{"compound": "monoclinic Cl2 O2 Pb2 Sr1", "space_group": "C2/m", "system": "neutral interstitial Li atom (Li_{i}), supercell size: 28 atoms, reference: pure elements", "method": "r²SCAN+rVV10", "defect formation energy [eV]": -0.30}
{"compound": "tetragonal As6 Ga5 In1", "space_group": "P-4m2", "system": "neutral Ga monovacancy (V_{Ga}) (site 3 of 3), supercell size: 24 atoms, reference: pure elements", "method": "rev-vdW-DF2", "remark": "doubtful: it includes the strain energy of another functional's geometry", "defect formation energy [eV]": 2.54}
{"compound": "monoclinic Al2 As1 P1", "space_group": "C2/m", "system": "neutral P monovacancy (V_{P}), supercell size: 32 atoms, reference: pure elements", "method": "LDA", "remark": "doubtful: it includes the strain energy of another functional's geometry", "defect formation energy [eV]": 1.83}
{"compound": "tetragonal Mo1 Pd2", "space_group": "I4/mmm", "system": "neutral Mo monovacancy (V_{Mo}), Pd-rich limit, 27-atom supercell", "method": "PBEsol", "defect formation energy [eV]": 1.71}
{"compound": "trigonal Al1 As2 In5 N4", "space_group": "P3m1", "system": "neutral As monovacancy (V_{As}) (next to 4 In), supercell size: 36 atoms, reference: pure elements", "method": "PET-OMat-S (machine-learned potential)", "defect formation energy [eV]": -1.26}
{"compound": "tetragonal Ag1 Au4 Ni1", "space_group": "P4/mmm", "system": "neutral interstitial He atom (He_{i}), supercell size: 24 atoms, reference: pure elements", "method": "r²SCAN+rVV10", "defect formation energy [eV]": 3.66}
{"compound": "hexagonal Ni3N", "system": "neutral Ni monovacancy (V_{Ni}), N-rich limit, 24-atom supercell", "method": "HSE06", "remark": "doubtful: it includes the strain energy of another functional's geometry", "defect formation energy [eV]": 1.07}
{"compound": "tetragonal Au4 Sc1 Zn3", "space_group": "P4/mmm", "system": "neutral Sc monovacancy (V_{Sc}), supercell size: 32 atoms, reference: pure elements", "method": "r²SCAN", "defect formation energy [eV]": 2.58}
{"compound": "triclinic Al1 Ga3 In1 P5", "space_group": "P1", "system": "neutral Al antisite on the Ga site (Al_{Ga}) (site 2 of 3), supercell size: 40 atoms, reference: pure elements", "method": "MACE-MPA-0+D3(BJ) (machine-learned potential)", "defect formation energy [eV]": -0.33}
{"compound": "tetragonal Ag4 Ga3 Mg1 Sr2", "space_group": "P-4m2", "system": "neutral Mg antisite on the Ga site (Mg_{Ga}) (5-fold site), supercell size: 30 atoms, reference: pure elements", "method": "r²SCAN", "defect formation energy [eV]": 0.54}
{"compound": "orthorhombic Fe8 Ni1 Pt3", "space_group": "Pmmm", "system": "neutral Ni monovacancy (V_{Ni}), supercell size: 48 atoms, reference: pure elements", "method": "SevenNet-l3i5 (machine-learned potential)", "defect formation energy [eV]": 0.73}
{"compound": "InAl3PAs3", "space_group": "P3m1", "system": "neutral As vacancy (site 1 of 6), 48-atom cell, from the pure elements", "method": "HSE06", "remark": "doubtful: it includes the strain energy of another functional's geometry", "defect formation energy [eV]": 4.35}
{"compound": "tetragonal Ge1 Ru2 Sn1", "space_group": "P4/mmm", "system": "neutral Ru monovacancy (V_{Ru}), supercell size: 32 atoms, reference: pure elements", "method": "r²SCAN+SOC", "defect formation energy [eV]": 0.79}
{"compound": "Y3Cu9Al2", "space_group": "C2/m", "system": "neutral Cu vacancy (6-fold site), 28-atom cell, from the pure elements", "method": "PET-MAD-S 1.6 (machine-learned potential)", "defect formation energy [eV]": 0.87}
{"compound": "InCuHfSe3", "space_group": "Cmcm", "system": "neutral Cu-on-Hf antisite, 36-atom cell, from the pure elements", "method": "r²SCAN+rVV10", "defect formation energy [eV]": 4.84}
{"compound": "Hf3ZrC4", "space_group": "Pm-3m", "system": "neutral Zr-on-Hf antisite, 64-atom cell, from the pure elements", "method": "PET-MAD-S 1.6 (machine-learned potential)", "defect formation energy [eV]": 0.14}